DFT results

Calculations on a N atom occupying an O lattice site adjacent to a Ge atom occupying a Ga lattice site (NO–GeGa) in monoclinic gallium(III) oxide (charge +1, spin 1/2, on the Ga site with 4 O at a mean 1.84 Å and the O site with 3 Ga at a mean 1.87 Å, about C1 symmetry, nucleus: Ga with 5 O at 1.94 to 2.09 Å and 1 N at 2.01 Å, 2.01 Å from the atom with the most spin) with DD-PBE0 on HSE06 geometries yield a ⁶⁹Ga quadrupole coupling constant of 15.3 MHz and an atomic spin population (Voronoi partitioning) of -0.005 electrons.
Calculations on K on Ga's site in wurtzite GaN in P63mc (charge 0, spin 1, about Cs symmetry, nucleus: Ga with 4 N at 1.94 to 2.00 Å, 4.95 Å from the atom with the most spin) with DD-PBE0 on HSE06 geometries yield a ⁶⁹Ga quadrupole coupling constant of 10.9 MHz and an atomic spin population (Voronoi partitioning) of 0.000 electrons.